Sc2Se2Te, sheet, ε_biax = +1.2% in plane by PBE+SOC -> ionization potential 5.5 eV
PbI2 (lead iodide), sheet, ε_biax = +1% in plane by TPSS -> ionization potential 6.6 eV
InAsSTe2, sheet by DFT-PBE (remark: doubtful) -> ionization potential 5.7 eV
As2S3 (arsenic trisulfide), sheet, uniaxial strain εyy = +1%, y in-plane and ⊥ shortest lattice vector by SCAN -> ionization potential 6.0 eV
SiPS3, sheet by SCAN -> ionization potential 5.7 eV
SnS, sheet by DFT-PBEsol -> ionization potential 4.5 eV
GaSe, sheet by DFT-PBE -> ionization potential 5.6 eV
AlS, sheet, on the lattice of GaS by SCAN -> ionization potential 6.3 eV
In2Se3, sheet by MS2 -> ionization potential 6.4 eV
Sb2Te3 (antimony telluride), sheet by DFT (LDA) -> ionization potential 5.0 eV
Ga2Sb2S3Te2Se, sheet by AM05 (remark: doubtful) -> ionization potential 4.5 eV
CdBr2 (cadmium bromide), sheet, at the lattice parameters of CdCl2 by DFT-PBE -> ionization potential 7.1 eV
Cd2SSe, sheet by DFT-HSE06 (remark: doubtful) -> ionization potential 5.2 eV
In2SeS, sheet, ε_biax = +1.5% in plane by DFT-PBE (remark: doubtful) -> ionization potential 6.0 eV
MoCl3 (molybdenum trichloride), sheet by DFT-PBEsol (remark: not the ground state) -> ionization potential 5.2 eV
Al6Te3SeS2, sheet by DFT-r2SCAN (remark: doubtful) -> ionization potential 5.7 eV
ZnO (zinc oxide), sheet by DFT (LDA) -> ionization potential 4.4 eV
ZrSnS4, sheet by DFT-PBE -> ionization potential 6.6 eV
WS2 (tungsten disulfide), sheet, uniaxial strain of +1.5% parallel to the shortest primitive vector by DFT-PBE -> ionization potential 5.7 eV
WSSe, sheet by HSEsol (remark: doubtful) -> ionization potential 5.5 eV
LaYGeI2, sheet by DFT-PBE (remark: doubtful) -> ionization potential 4.8 eV
GaSbSeTe2, sheet by rSCAN (remark: doubtful) -> ionization potential 4.9 eV
BiTeI, sheet, +1.5% biaxial strain in its plane by DFT-PBE (remark: doubtful) -> ionization potential 5.8 eV
YLuCl6, sheet, ε_biax = +3% in plane by DFT-PBE -> ionization potential 8.4 eV